Calculated properties

| Compound | Case | Functional | Remark | C_Q (e²qQ/h) of ¹¹⁵In [MHz] |
|---|---|---|---|---|
| amorphous In-Zn-O with In:Zn = 2:1 | In atom (bonded to 5 O at 2.05 to 2.40 Å), defect-free quenched configuration #5 | LAK on r2SCAN geometries | such values missed their lab check, which had only other elements; a learned potential made the glass | 371 |
| amorphous In-Zn-O with In:Zn = 5:1 | In atom (bonded to 6 O at 2.09 to 2.49 Å), defect-free quenched configuration #5 | LAK on r2SCAN geometries | such values missed their lab check, which had only other elements; a learned potential made the glass | -182 |
| amorphous In-Ga-O with In:Ga = 2:1 | In atom (bonded to 5 O at 2.08 to 2.24 Å), defect-free quenched configuration #3 | r2SCAN with semicore states | such values missed their lab check, which had only other elements; a learned potential made the glass | 164 |